{"formula": "substitutional selenium dopant at the a-Ti0.50(Si,Ge)0.50-on-Si0.5Ge0.5 contact (wide sample 3, atomic layer 3, Si site 2, neighbouring atoms: 3 Ge and 1 Si)", "xc": "r²SCAN", "excess volume introduced by the dopant [Å3]": 4.96, "energy left over after taking out the dopant atom [eV]": 0.0016, "absolute value of the volume change that persists after the dopant is removed [Å3]": 0.086}
{"formula": "substitutional P on Si site 1 (1 Co and 4 Si neighbors) in the film of the amorphous Co0.50Si0.50/Si contact (sample 2)", "xc": "r²SCAN", "excess volume introduced by the dopant [Å3]": 1.33, "energy left over after taking out the dopant atom [eV]": 0.0012, "absolute value of the volume change that persists after the dopant is removed [Å3]": 0.55}
{"formula": "atom of antimony inserted among 4 Ti and 5 Si neighbours in a void of the amorphous Ti0.50Si0.50 contact film on Si (sample no. 23, site no. 1)", "xc": "r²SCAN", "excess volume introduced by the dopant [Å3]": 16.3, "energy left over after taking out the dopant atom [eV]": 0.00036, "absolute value of the volume change that persists after the dopant is removed [Å3]": 0.0070}
{"formula": "phosphorus dopant replacing silicon at site 1 of atomic plane 1 (coordinated by 4 Si) at the interface between silicon and amorphous Ti0.33Si0.67, sample 3", "xc": "r²SCAN", "excess volume introduced by the dopant [Å3]": -2.01, "energy left over after taking out the dopant atom [eV]": 0.0017, "absolute value of the volume change that persists after the dopant is removed [Å3]": 0.13}
{"formula": "S dopant occupying Si site 1 in plane 2 of an amorphous Ti0.50Si0.50 contact to Si (1 Ti and 4 Si nearest neighbors, sample 11)", "xc": "r²SCAN", "excess volume introduced by the dopant [Å3]": 6.16, "energy left over after taking out the dopant atom [eV]": 0.00089, "absolute value of the volume change that persists after the dopant is removed [Å3]": 0.064}
{"formula": "tin dopant replacing silicon at site 1 of atomic plane 5 (coordinated by 4 Si) at the interface between silicon and amorphous Mo0.33Si0.67, sample 2", "xc": "r²SCAN", "excess volume introduced by the dopant [Å3]": 7.29, "energy left over after taking out the dopant atom [eV]": 0.00045, "absolute value of the volume change that persists after the dopant is removed [Å3]": 0.015}
{"formula": "in-film B-on-Si substitution with 3 Ti and 3 Si neighbours at the a-Ti0.50Si0.50-on-Si contact (site 1, wide sample 6)", "xc": "r²SCAN", "excess volume introduced by the dopant [Å3]": -3.74, "energy left over after taking out the dopant atom [eV]": -0.00082, "absolute value of the volume change that persists after the dopant is removed [Å3]": 0.063}
{"formula": "substitutional B on Ge site 3 (5 Ti, 1 Ge and 1 Si neighbors) in the amorphous Ti0.50(Si,Ge)0.50 contact film on Si0.5Ge0.5 (sample 13)", "xc": "r²SCAN", "excess volume introduced by the dopant [Å3]": -19.8, "energy left over after taking out the dopant atom [eV]": -1e-05, "absolute value of the volume change that persists after the dopant is removed [Å3]": 0.063}
{"formula": "substitutional Se on Si site 1 (3 Ti and 3 Si neighbors) in the film of the amorphous Ti0.50Si0.50/Si contact (sample 13)", "xc": "r²SCAN", "excess volume introduced by the dopant [Å3]": -1.35, "energy left over after taking out the dopant atom [eV]": 0.00089, "absolute value of the volume change that persists after the dopant is removed [Å3]": 0.23}
{"formula": "amorphous Ti0.33(Si,Ge)0.67 contact on Si0.5Ge0.5 (sample 4) with P next to 1 Ti, 3 Ge and 3 Si atoms at void site 2 of the film", "xc": "r²SCAN", "excess volume introduced by the dopant [Å3]": 4.55, "energy left over after taking out the dopant atom [eV]": 0.0016, "absolute value of the volume change that persists after the dopant is removed [Å3]": 0.11}
{"formula": "Ga for Si in plane 2 (site 1, with 4 Si as neighbours) at a contact of amorphous Ti0.50Si0.50 on Si, sample 23", "xc": "r²SCAN", "excess volume introduced by the dopant [Å3]": -0.157, "energy left over after taking out the dopant atom [eV]": 0.00012, "absolute value of the volume change that persists after the dopant is removed [Å3]": 0.032}
{"formula": "In for Si in plane 3 (site 1, with 3 Ge and 1 Si as neighbours) at a contact of amorphous Ti0.33(Si,Ge)0.67 on Si0.5Ge0.5, sample 4", "xc": "r²SCAN", "excess volume introduced by the dopant [Å3]": 3.64, "energy left over after taking out the dopant atom [eV]": 0.00079, "absolute value of the volume change that persists after the dopant is removed [Å3]": 0.15}